Computed values

Calculations on NiBTe3 in P-1 with r2SCAN yield a heat of formation of -0.08 eV atom⁻¹.

Calculations on TiW2O6 in P21/c with r2SCAN yield a heat of formation of -2.48 eV atom⁻¹.

With HSE06, we obtain for Sb5O7F9 in P1 a heat of formation of -1.81 eV atom⁻¹.

Calculations on Cr2InSi in P-1 with r2SCAN yield a heat of formation of -0.06 eV atom⁻¹.

With r2SCAN, we obtain for Sc2Mo3Si4 in Pnma a heat of formation of -0.74 eV atom⁻¹.

Calculations on BaZn4O5 in Pca21 with r2SCAN yield a heat of formation of -1.85 eV atom⁻¹.

Calculations on YBiSnO6 in P321 with r²SCAN+rVV10 yield a heat of formation of -2.07 eV atom⁻¹.

Calculations on CsPbAsSe3 in P213 with r2SCAN yield a heat of formation of -0.71 eV atom⁻¹.

With r2SCAN, we obtain for K3SrF5 in P21/m a heat of formation of -3.34 eV atom⁻¹.

Calculations on RuNF2 in C2/c with r²SCAN+rVV10 yield a heat of formation of -1.36 eV atom⁻¹.

With r2SCAN, we obtain for Y2Co2Ru in C2/c a heat of formation of -0.19 eV atom⁻¹.

Calculations on Fe4V3O12 in R-3 with r²SCAN+U yield a heat of formation of -1.98 eV atom⁻¹.

Calculations on YScO3 (yttrium scandate) in R-3 with r2SCAN yield a heat of formation of -3.81 eV atom⁻¹.

With r²SCAN+rVV10, we obtain for CuNbO3 in C2/m a heat of formation of -2.16 eV atom⁻¹.

With r2SCAN, we obtain for VMnC in P4/mmm a heat of formation of -0.30 eV atom⁻¹.

With r²SCAN+U, we obtain for AgMo3O6(PO4)2 in P21/m a heat of formation of -2.01 eV atom⁻¹.